[rev-vdW-DF2] Si3H8* → SiH3SiHSiH3* + H* on F-precovered, Si-terminated Mo3Si(110) (14.8 F/nm²), 1.35 nm² cell (remark: the surface itself rearranges; counts from the reactant's rearranged layer; may include a further rebuilding of the surface): Si-H distance in the transition state (breaking bond) = 2.15 Å, magnitude of the transition state's imaginary frequency (rigid slab) = 173 cm-1, net Bader charge on the adsorbate in the transition state = -0.05 e, zero-point correction to the forward barrier = 0.00 eV